[PBE+D3(BJ)] trigonal Hg₂CdTe₃ [P3m1, #156]: calculated band gap = 0.0 eV
[RPBE] cubic Sr₂TiSnO₆ [Fm3̄m, #225]: calculated band gap = 3.2 eV
[DFT (LDA)] K2SnCl6 [P21/c]: calculated band gap = 2.6 eV
[DFT-PBE] YTiFe2Co2 [Imm2], on the lattice of YHfFe2Co2 (remark: doubtful): calculated band gap = 0.0 eV